LDA gives Nb7Co6 (R-3m) a near-Fermi-level density of states (DOS, window half-width ≈ 0.4 eV) of 1.064 states/eV per atom. PBE predicts that TiMn2 Laves phase has a near-Fermi-level density of states (DOS, window half-width ≈ 0.4 eV) of 1.271 states/eV per atom. PBE+D3(BJ) gives Ag2AlGaSe4 (Aem2) (remark: doubtful) a near-Fermi-level density of states (DOS, window half-width ≈ 0.4 eV) of 0.031 states/eV per atom. PW91 gives Au4Pd5Sn3 (P3m1) (in the unit cell of Au4Cu5Sn3) a near-Fermi-level density of states (DOS, window half-width ≈ 0.4 eV) of 0.373 states/eV per atom. SCAN predicts that Ru5Co3Al8 (Pmmm) has a near-Fermi-level density of states (DOS, window half-width ≈ 0.4 eV) of 0.498 states/eV per atom. r²SCAN gives Nb3Ru2Al7 (Fmmm) a near-Fermi-level density of states (DOS, window half-width ≈ 0.4 eV) of 0.650 states/eV per atom. r2SCAN+rVV10 gives Hf2ZrNbO8 (Pmm2) (remark: doubtful: the average over energy may be far from the value at the Fermi level itself, and can even change the other way) a near-Fermi-level density of states (DOS, window half-width ≈ 0.4 eV) of 0.255 states/eV per atom. PBE gives Zr3WMo2N6 (P3m1) (under 15 GPa pressure) a near-Fermi-level density of states (DOS, window half-width ≈ 0.4 eV) of 0.423 states/eV per atom.